Computed values

InAlSbAs (#156) | SevenNet-0 (machine-learned potential) | G_Hill: 17.14 GPa | Young's modulus (Voigt–Reuss–Hill average): 45.97 GPa | elastic constant C11: 68.08 GPa | elastic constant C12: 36.93 GPa | elastic constant C13: 35.05 GPa | elastic constant C33: 85.66 GPa